When Bi₂SnTe₄ in R3̄m, no. 166 is calculated with r2SCAN and r2SCAN+rVV10, the ε∞ is 29.1, the ionic dielectric constant is 91.5, the refractive index (RI) is 5.40, the Δn is 0.976, the optical reflectivity at photon energies below Eg is 0.473 and the electronic contribution to the polarizability is 51.5 Å³ per formula unit.

We ran r²SCAN on potassium tetrabromozincate in P2₁, no. 4 and found that its NLO coefficient d_powder is 0.42 pm/V, its largest nonlinear optical coefficient d with fundamental and second harmonic polarised in the same direction is 0.97 pm/V and its Miller's rule coefficient Δ is 0.072 pm/V.

When La₄N₅Y in I4, no. 79 is calculated with r²SCAN, the average La vibrational frequency ωav is 125 1/cm, the average Y vibrational frequency ωav is 167 1/cm and the average N vibrational frequency ωav is 316 1/cm.

When BaO₅PtY₂ in P4/mbm, no. 127 is calculated with r²SCAN, the phonon free energy at 50 K is 53 meV/atom, the phonon free energy at 100 K is 50 meV/atom, the phonon free energy at 200 K is 37 meV/atom, the phonon free energy at 298 K is 16 meV/atom, the phonon free energy at 600 K is -89 meV/atom and the phonon free energy at 1000 K is -285 meV/atom.